We ran PBEsol on HSE06 geometries on Be replacing Zr (Be_Zr) in m-ZrO2 (charge -1, spin 1/2, about C1 symmetry, nucleus: Zr with 7 O at 2.03 to 2.29 Å, 4.25 Å from the atom with the most spin) (remark: this charge is never the stable one; the isotropic part is numerically unsure by about 3 MHz; the isotropic part lacks core polarization) and found that its a_iso(⁹¹Zr) is -21.8 MHz.

When a F–F defect pair (F_O–F_O) in ordered Hf0.5Zr0.5O2 (Pc) (polar orthorhombic phase, Hf and Zr in alternate (001) planes, charge -1, spin 1/2, on the O site with 1 Hf and 2 Zr at a mean 2.11 Å and the O site with 1 Hf and 2 Zr at a mean 2.11 Å, about C1 symmetry, nucleus: Zr with 6 O at 2.09 to 2.55 Å and 1 F at 2.14 Å, 3.31 Å from the atom with the most spin) is calculated with PBEsol on HSE06 geometries (remark: hardly checked against measurements for such a metal; this charge is never the stable one; much of the isotropic part may be the PAW potential's error; the isotropic part is numerically unsure by about 3 MHz; the orbital term is left out, and may be large; the isotropic part lacks core polarization), the a_iso(⁹¹Zr) is -26.0 MHz.